First-principles data

Task: estimate the PBEsol on r2SCAN geometries result for the recoil ejection of Hf from the surface of HfO₂(-111) (monoclinic), bare then modified, O ⟶ 2 Br at 3.1 nm⁻² (outward normal kick, Hf site with 5 Hf-O and 2 Hf-Br bonds to the surface, 2.43 Å down from the uppermost atom, 1.31 nm² surface cell at 0 K) (remark: not checked against measurements).
Answer: unrelaxed removal energy of neutral Hf (all atoms fixed) 23.21 eV